YFe11Si (space group C2/m) was studied in r2SCAN + spin-orbit coupling, where its orbital moments (spins along [1 0 −0.05], Y) equals -0.007 μB, its orbital moments (spins along [1 0 −0.05], Si) equals -0.002 μB, its orbital moments (spins along [0.59 0 1], Y) equals -0.004 μB and its orbital moments (spins along [0.59 0 1], Si) equals -0.002 μB. Within r2SCAN + spin-orbit coupling, Sr2InRuO6 (space group C2/m) is found to have an orbital moments (spins along [−0.03 1 0.15], Ru) of -0.021 μB and an orbital moments (spins along [0.78 0.01 1], Ru) of -0.019 μB. Pd9PtCu2 (space group P4/mmm) was studied in r2SCAN + spin-orbit coupling, where its orbital moments (spins along c, Pt) equals 0.113 μB, its orbital moments (spins along [110], Pt) equals 0.214 μB and its orbital moments (spins along [110], Cu) equals 0.006 μB. Fe4Rh4Pd5 (space group I4/m) was studied in r2SCAN + spin-orbit coupling, where its orbital moments (spins along c, Fe) equals 0.063 μB, its orbital moments (spins along c, Rh) equals 0.070 μB, its orbital moments (spins along a, Fe) equals 0.062 μB and its orbital moments (spins along a, Rh) equals 0.068 μB. FeNi6Rh (space group P4/mmm) was studied in r2SCAN + spin-orbit coupling, where its orbital moments (spins along c, Fe) equals 0.051 μB, its orbital moments (spins along c, Rh) equals 0.081 μB, its orbital moments (spins along a, Fe) equals 0.058 μB and its orbital moments (spins along a, Rh) equals 0.104 μB. KScCrBr6 (space group C2/c) was studied in r2SCAN + spin-orbit coupling, where its orbital moments (spins along [1 0 0.63], Cr) equals 0.003 μB. MnFe3 (space group P63/mmc) was studied in r2SCAN + spin-orbit coupling, where its orbital moments (spins along c, Mn) equals 0.009 μB, its orbital moments (spins along c, Fe) equals 0.058 μB, its orbital moments (spins along a, Mn) equals 0.010 μB and its orbital moments (spins along a, Fe) equals 0.056 μB. Within r2SCAN + spin-orbit coupling, Y2MnGe2 (space group C2/m) is found to have an orbital moments (spins along [1 0 0.53], Mn) of 0.010 μB and an orbital moments (spins along b, Mn) of 0.008 μB. Within r2SCAN + spin-orbit coupling, VAgAu2 (space group P4/mmm) is found to have an orbital moments (spins along c, V) of 0.019 μB and an orbital moments (spins along a, V) of 0.021 μB. Within r2SCAN + spin-orbit coupling, MgTiI4 (space group P2/m) is found to have an orbital moments (spins along [1 0 −0.21], Ti) of -0.009 μB. Hg3MnBr8 (space group R-3m) was studied in r2SCAN + spin-orbit coupling, where its orbital moments (spins along a, Mn) equals 0.013 μB and its orbital moments (spins along [0.50 1 −0.14], Mn) equals 0.013 μB. Within r2SCAN + spin-orbit coupling, RhPt6Ag (space group P4/mmm) is found to have an orbital moments (spins along c, Rh) of -0.030 μB and an orbital moments (spins along a, Rh) of 0.021 μB. Within r2SCAN + spin-orbit coupling, Cr3SeI4Cl3 (space group P3m1) is found to have an orbital moments (spins along c, Se) of 0.010 μB and an orbital moments (spins along a, Se) of 0.011 μB. Within r2SCAN + spin-orbit coupling, Ti5TaCo4 (space group P4/mmm) is found to have an orbital moments (spins along c, Ta) of -0.007 μB. Within r2SCAN + spin-orbit coupling, Ti4Mn3Au (space group P4/mmm) is found to have an orbital moments (spins along c, Au) of -0.001 μB. Within r2SCAN + spin-orbit coupling, O3-NaVS2 (space group R-3m) is found to have an orbital moments (spins along [124], V) of -0.040 μB. Within r2SCAN + spin-orbit coupling, MgCoP (space group Pnma) is found to have an orbital moments (spins along a, Co) of 0.022 μB and an orbital moments (spins along b, Co) of 0.020 μB. Within r2SCAN + spin-orbit coupling, SrZrNi10 (space group Pmmm) is found to have an orbital moments (spins along c, Zr) of -0.007 μB. Within r2SCAN + spin-orbit coupling, ScFeP (space group Pnma) is found to have an orbital moments (spins along b, Sc) of -0.013 μB, an orbital moments (spins along b, Fe) of 0.057 μB, an orbital moments (spins along a, Sc) of -0.013 μB and an orbital moments (spins along a, Fe) of 0.059 μB. Within r2SCAN + spin-orbit coupling, alpha-KGdW2O8 is found to have an orbital moments (spins along [0.89 0 1], Gd) of 0.015 μB and an orbital moments (spins along b, Gd) of 0.013 μB. LaSc2Fe (space group P4/mmm) was studied in r2SCAN + spin-orbit coupling, where its orbital moments (spins along c, La) equals 0.001 μB, its orbital moments (spins along c, Fe) equals 0.055 μB, its orbital moments (spins along a, La) equals -0.005 μB and its orbital moments (spins along a, Fe) equals 0.055 μB. CrRh3 (space group Pmmn) was studied in r2SCAN + spin-orbit coupling, where its orbital moments (spins along c, Cr) equals 0.023 μB and its orbital moments (spins along a, Cr) equals 0.009 μB. Within r2SCAN + spin-orbit coupling, Mg5Co (space group C2/m) is found to have an orbital moments (spins along [0.13 0.75 1], Co) of 0.075 μB and an orbital moments (spins along [1 0.39 0.17], Co) of 0.075 μB. Within r2SCAN + spin-orbit coupling, LiFeO2 (space group Pna2_1) is found to have an orbital moments (spins along c, Fe) of 0.016 μB and an orbital moments (spins along b, Fe) of 0.016 μB.